Compound, Case, Method, Remark, Result
O vacancy defect near the interface of an amorphous SiO2 film with a β-Ga2O3(010) substrate, "3.7 Å into the β-Ga2O3 from interface 1, at a site bonded to 3 Ga", hybrid DFT (HSE06), one site in one model; a metastable level; this method missed its lab check, (+1/0) charge transition level above the VBM of amorphous SiO2 3.29 eV; E_CBM(a-SiO2) − ε(+1/0) 4.18 eV
interstitial C near the interface of nitrided SiO2 on 4H-SiC(11-20), "5.3 Å into the amorphous SiO2 from interface 2, bonded to 1 O + 1 Si at charge +2, bonded to 1 O + 2 Si at charge -1", hybrid DFT (HSE06), one site in one model; one charge is only metastable; includes a wider rearrangement of the stack; this method missed its lab check, (0/-1) charge transition level above the VBM of amorphous SiO2 6.00 eV; E_CBM(a-SiO2) − ε(0/-1) 1.47 eV